Calculated properties

We ran DFT (r2SCAN) on Nb located at the Σ7 (321)[-111] symmetrical tilt grain boundary in body-centred cubic Mo (site of lowest segregation energy, one solute atom per 0.93 nm²) and found that its shortest Nb-Mo distance from the solute is 2.75 Å, its Bader charge of the Nb solute is 0.73 e and its Voronoi volume of the Nb solute is 18.7 Å³.